Formula & Symmetry & System & Functional & Remark & Result \\
\hline
TaB2 & P-3m1 & Mg substituting for Ta, 1 in 18 & optB88-vdW & doubtful: it includes the strain energy of another functional's geometry & substitution energy E_sub 0.58 eV \\
HfCu2Ba2S5 & C2/m, monoclinic & point defect V_{S}^{×} (next to 1 Cu), 30-atom cell & PBE0-1/3 & - & theoretical maximum bandgap in the neighbourhood of the Fermi energy 1.899 eV; theoretical energy of the lowest unoccupied state relative to the highest occupied state 1.899 eV \\
Sc5GeTe5 & C2/m, monoclinic & (1 0 0) surface, 18.1 Å film & DFT-LDA & - & vacuum work function 4.22 eV \\
MgHgTe2 & C2/c & - & PET-MAD-S 1.6 (machine-learned potential) & - & incompressibility 16 GPa \\